1. polar orthorhombic (Pca21) ZrO2 with Ho on 12.5% of the cation sites and compensating vacancies on 3.12% of the O sites, stress-free, one quasi-random Zr28Ho4O62 cell: r2SCAN+rVV10 (remark: a more distorted form of the stress-free polar phase is lower) mean atomic charge of Ho from Bader analysis 2.22 e, mean atomic charge of Zr from Bader analysis 2.68 e, mean atomic charge of O from Bader analysis -1.35 e